Simulation summary

vdW-DF2 run on ScIn2Hf4N7 (C2/m, No. 12), Al_In defect, site fraction 1/4 (remark: doubtful: it includes the strain energy of another functional's geometry) finished: substitution energy = -2.90 eV
r2SCAN run on Ni2Cu13 (P-1, No. 2), (100) facet, d_slab = 8.1 Å finished: density of states within about 0.2 eV of the Fermi level = 0.440 states/eV per atom